DFT results

We ran r²SCAN on Cd₃Zn₄SSe₆ [Cm] and found that its calculated lowest direct bandgap is 1.376 eV. When C₁₄H₄Se₁₂ [P1̄] (fixed C₁₄H₄S₁₂ cell) is calculated with MS0, the calculated lowest direct bandgap is 1.088 eV.